DFT results

At the GGA-PBEsol level, a neutral vacancy on the niobium sublattice in columbium carbide (I4/mmm) (biaxial ε∥ = -0.8% on (001), 32 atoms/cell) shows an avg. 1NN radial relaxation around the defect (+ outward, − inward) of 0.005 Å and a largest displacement magnitude among host-lattice atoms of 0.057 Å.
At the r²SCAN level, a neutral Pd vacancy in PdAu (R-3m) (32-atom cell) shows an avg. 1NN radial relaxation around the defect (+ outward, − inward) of -0.030 Å and a largest displacement magnitude among host-lattice atoms of 0.049 Å.
According to r²SCAN, a neutral In-on-As antisite in In3P2As (Pmm2) (24-atom cell) has an avg. 1NN radial relaxation around the defect (+ outward, − inward) of 0.116 Å and a largest displacement magnitude among host-lattice atoms of 0.140 Å.
At the GGA-PBEsol level, a neutral vacancy on the aluminum sublattice in γ-lithium aluminium oxide (32 atoms per supercell) shows an avg. 1NN radial relaxation around the defect (+ outward, − inward) of 0.176 Å and a largest displacement magnitude among host-lattice atoms of 0.312 Å.
According to GGA-PBEsol, a neutral vacancy on the silicon sublattice (next to 1 Mo, 5 Si and 4 W) in W2MoSi6 (Fmmm) (27 atoms per supercell) has an avg. 1NN radial relaxation around the defect (+ outward, − inward) of -0.011 Å and a largest displacement magnitude among host-lattice atoms of 0.124 Å.
According to GGA-PBE, a neutral vacancy on the zinc sublattice in Cd3ZnTe2Se2 (Cmm2) (32 atoms per supercell) has an avg. 1NN radial relaxation around the defect (+ outward, − inward) of -0.117 Å and a largest displacement magnitude among host-lattice atoms of 0.260 Å.
According to GGA-PBEsol, a neutral In-on-As antisite (site 2 of 2) in In4AlP3As2 (Cm) (30-atom cell) has an avg. 1NN radial relaxation around the defect (+ outward, − inward) of 0.108 Å and a largest displacement magnitude among host-lattice atoms of 0.237 Å.
At the GGA-PBEsol level, a neutral B vacancy in BaB6 (R-3m) (under +3% of biaxial strain in the (111) plane, 28-atom cell) shows an avg. 1NN radial relaxation around the defect (+ outward, − inward) of 0.111 Å and a largest displacement magnitude among host-lattice atoms of 0.230 Å.
At the GGA-PBEsol level, a neutral vacancy on the carbon sublattice in Re2C (P6_3/mmc) (24 atoms per supercell) shows an avg. 1NN radial relaxation around the defect (+ outward, − inward) of -0.008 Å and a largest displacement magnitude among host-lattice atoms of 0.028 Å.
At the GGA-PBE level, a neutral vacancy on the oxygen sublattice (site 2 of 2) in silicon(IV) oxide (Pna2_1) (24 atoms per supercell) shows an avg. 1NN radial relaxation around the defect (+ outward, − inward) of -0.303 Å and a largest displacement magnitude among host-lattice atoms of 0.571 Å.
At the GGA-PBE level, a neutral Zr vacancy in ZrTa2Si6 (C222) (36-atom cell) shows an avg. 1NN radial relaxation around the defect (+ outward, − inward) of -0.108 Å and a largest displacement magnitude among host-lattice atoms of 0.165 Å.
At the r²SCAN level, a neutral Sb-on-Al antisite in Al4AsSb3 (I-42m) (32-atom cell) shows an avg. 1NN radial relaxation around the defect (+ outward, − inward) of 0.264 Å and a largest displacement magnitude among host-lattice atoms of 0.548 Å.
According to r²SCAN, a neutral vacancy on the chromium sublattice in O3-type sodium thiochromite (28 atoms per supercell) has an avg. 1NN radial relaxation around the defect (+ outward, − inward) of 0.156 Å and a largest displacement magnitude among host-lattice atoms of 0.170 Å.
At the rev-vdW-DF2 level, a neutral vacancy on the bromine sublattice in GeBrI (P3m1) (27 atoms per supercell) shows an avg. 1NN radial relaxation around the defect (+ outward, − inward) of -0.169 Å and a largest displacement magnitude among host-lattice atoms of 0.218 Å.
At the GGA-PBE level, a neutral antimony-on-gallium antisite defect in GaAl2Sb3 (P3m1) (24 atoms per supercell) shows an avg. 1NN radial relaxation around the defect (+ outward, − inward) of 0.239 Å and a largest displacement magnitude among host-lattice atoms of 0.241 Å.
At the GGA-PBE level, a neutral vacancy on the silicon sublattice (next to 5 Co, 2 Ir and 6 Si) in IrCo3Si4 (R3) (32 atoms per supercell) shows an avg. 1NN radial relaxation around the defect (+ outward, − inward) of -0.025 Å and a largest displacement magnitude among host-lattice atoms of 0.156 Å.